DFT results

Calculations on a neutral selenium antisite on the germanium site in a sheet of GeBiSbSe4 (28-site supercell) with rev-vdW-DF2 (remark: doubtful) yield an electron affinity of 4.85 eV.

Calculations on ordered Cs0.5K0.5AgO [Immm] with MACE-MPA-0 (machine-learned potential) yield a compression modulus of 24 GPa.

Calculations on the (010) surface of CdSbS2Br [C2/m] (7.8 Å film) with HSE06@PBE yield a computed band gap of 2.66 eV.

Calculations on a silicon atom occupying a phosphorus lattice site (next to 1 Al and 3 In) in ordered In0.75Al0.25P0.75As0.25 [P3m1] (Si doping level: 8.33%) with r²SCAN yield a cell parameter a of 4.117 Å, a unit-cell edge length c of 13.69 Å, a mean distance between the dopant and its 4 nearest neighbours of 2.512 Å and a relative change in mean atomic volume of 0.482 %.

Calculations on a (11-20)-oriented SnPbSeTe surface [R3m] (8.8 Å slab) with TPSS (remark: doubtful: it includes the strain energy of another functional's geometry) yield a specific surface energy of 0.24 J/m^2.

With PBE, we obtain for a neutral hafnium vacancy (next to 6 Se) in HfSSe [P-6m2] (vs. pure elements, 24 atoms/cell) (remark: doubtful: it includes the strain energy of another functional's geometry) an E_f of 5.08 eV.

Calculations on a (11-20)-oriented CuPt-ordered Ga0.5Al0.5As surface (8.0 Å slab) with PBE (remark: doubtful: it includes the strain energy of another functional's geometry) yield a specific surface energy of 0.63 J/m^2.

Calculations on a neutral zinc antisite on the silicon site in ZnSiN2 [P3m1] (36-site supercell) with revPBE+D3 (remark: doubtful) yield a net spin magnetisation per cell of 0.000 μB.

Calculations on the (001) surface of alpha-MgH2 [P42/mnm] (18.0 Å film) with r2SCAN+D4 yield a computed band gap of 4.02 eV.

Calculations on a (001)-oriented film of ZnMg2O3 (≈9-Å-thick layer, film plane {110} in the underlying cubic frame, outermost Mg exchanged for Cu) with LDA yield a density of states N(E) averaged over approximately EF ± 0.2 eV of 0.656 states/eV per atom.

With HSE06@PBE, we obtain for a (10-10)-oriented Ga3In2AlAs6 surface [P31m] (12.3 Å slab) a computed direct band gap of 1.635 eV.

With PBE, we obtain for a (100)-oriented ordered GaP0.6As0.4 surface [I-4m2] (7.9 Å slab) a specific surface energy of 0.65 J/m^2.

With LDA, we obtain for a neutral titanium vacancy in hexagonal TiB2 (24-site supercell) a density of states N(E) averaged over approximately EF ± 0.4 eV of 0.198 states/eV per atom.

Calculations on RuCo3 [Pm-3m] with PBE yield a mass per unit volume of 10.09 g/cm3, a mean NN distance of 2.528 Å, a cell parameter a of 3.576 Å, an average distance from Co to its 12 nearest neighbors of 2.528 Å and an average distance from Ru to its 12 nearest neighbors of 2.528 Å.

Calculations on MnTiBa2O6 [Fm-3m] with PBEsol (remark: not the ground state) yield a cell parameter a of 7.835 Å.

Calculations on a (100)-oriented ordered In0.2Ga0.8As surface [Imm2] (8.3 Å slab) with PBE yield an electron affinity of 3.90 eV.

With PBE, we obtain for a 2D form of ordered GaSe0.5S0.5 (remark: doubtful) an electron affinity of 3.90 eV.

Calculations on a bismuth atom occupying a selenium lattice site (site 3 of 5) in Pt3TeSe5 [P3m1] (1 out of 20) with PBE+D3(BJ) yield a substitution energy of 0.29 eV.

With SevenNet-l3i5+D3(BJ) (machine-learned potential), we obtain for a sheet of ZnI2O6 [P3] (1 layer) a cleaving energy of 0.76 J/m^2.

With PET-OMAD-S+D3(BJ) (machine-learned potential), we obtain for ordered AlAs0.75P0.25 [P-43m] a formation enthalpy of -0.39 eV per atom.

With PBE, we obtain for ordered MgHf0.5Zr0.5O3 [R3] (remark: doubtful) a hole effective mass (harmonic mean over directions) of 2.671 m_0.

With r2SCAN+rVV10, we obtain for ordered Ta0.5Nb0.5 [Pm-3m] (remark: doubtful: it includes the strain energy of another functional's geometry) an enthalpy of mixing ΔH_mix with respect to pure Im-3m tantalum and Im-3m niobium of 2.397 meV/atom.

Calculations on a (100)-oriented MnP-type WP surface [Pnma] (11.4 Å slab) with LDA yield a mean NN distance of 2.431 Å, a film thickness t from the outermost nuclear positions of 10.20 Å and a min. internuclear distance of 2.399 Å.

Calculations on a (11-20)-oriented film of AlCaSi (ca. 10 Å thick, in the ordered crystal's own setting, outermost Ca sites occupied by Ba) with PBEsol yield a mean NN distance of 2.671 Å, a distance between the outermost atomic planes of 9.434 Å and a nearest-neighbour distance from a substitution site to the rest of the slab of 3.173 Å.